Simulation summary

According to r2SCAN, BaMg4In2 in R-3m, #166 has a magnitude of CQ(In) of 30.5 MHz and a highest pure quadrupole resonance frequency of indium of 5.09 MHz.
At the r2SCAN+rVV10 level, K3NbBr2Cl6 in C2/m shows a magnitude of CQ(Br) of 28.9 MHz and a highest pure quadrupole resonance frequency of bromine of 14.4 MHz.
According to r2SCAN, Sc9HfAl2 in P4/mmm has a magnitude of CQ(Al) of 1.75 MHz and a highest pure quadrupole resonance frequency of aluminum of 0.526 MHz.
At the r2SCAN+rVV10 level, Ba2InTiSe5 in Cmc21, #36 shows a magnitude of CQ(Ti) of 37.6 MHz and a highest pure quadrupole resonance frequency of titanium of 8.06 MHz.
At the r2SCAN level, LaY2ScSe4 in P2/m, #10 shows a magnitude of CQ(Sc) of 1.10 MHz and a highest pure quadrupole resonance frequency of scandium of 0.233 MHz.
According to r2SCAN, Na4NiCr3Se8 in R-3m, #166 has a magnitude of CQ(Cr) of 3.48 MHz and a highest pure quadrupole resonance frequency of chromium of 1.81 MHz.
According to r2SCAN+rVV10, Hg2In2ZrCl6 in C2/m has a magnitude of CQ(Zr) of 9.51 MHz and a highest pure quadrupole resonance frequency of zirconium of 2.68 MHz.
At the r2SCAN+U level, Cu3V4O12 in Im-3, #204 shows a magnitude of CQ(V) of 1.70 MHz, a highest pure quadrupole resonance frequency of vanadium of 0.364 MHz, an EFG tensor eigenvalue Vzz for O of -3.64 ×10²¹ V/m², an EFG asymmetry parameter η at the O site of 0.13, a magnitude of CQ(O) of 2.25 MHz and a highest pure quadrupole resonance frequency of oxygen of 0.673 MHz.